DFT results

r2SCAN gives CaRhN (space group P4_2/mmc) a stiffness coefficient c11 of 372 GPa, a stiffness coefficient c12 of 62.3 GPa, a stiffness coefficient c13 of 67.0 GPa, a stiffness coefficient c33 of 83.5 GPa, a stiffness coefficient c44 of 39.3 GPa and a stiffness coefficient c66 of 32.3 GPa.
r2SCAN predicts that ZrAlSi (space group Cmcm) has a stiffness coefficient c44 of 50.3 GPa, a stiffness coefficient c55 of 69.0 GPa and a stiffness coefficient c66 of 96.8 GPa.
r2SCAN predicts that InAlF4 (space group C2/c) has a stiffness coefficient c44 of 56.5 GPa, a stiffness coefficient c55 of 19.2 GPa, a stiffness coefficient c66 of 34.0 GPa, a stiffness coefficient c15 of 15.5 GPa, a stiffness coefficient c25 of 2.5 GPa and a stiffness coefficient c35 of -15.7 GPa.
r2SCAN gives Ca2InTaO6 (space group C2/m) a stiffness coefficient c46 of -0.6 GPa.